crystal & space group & case & method & remark & result \\
\hline
Sc₃VRu₄ & P4/mmm & (110) surface, 8.8 Å thick film & DFT-HSE06 & doubtful: it includes the strain energy of another functional's geometry & γ_surf 2.27 J/m^2 \\
YZn2Ga2 & I4/mmm & - & HSEsol & - & elastic constant C44 54.41 GPa; Poisson's ratio (Voigt–Reuss–Hill average) 0.271 \\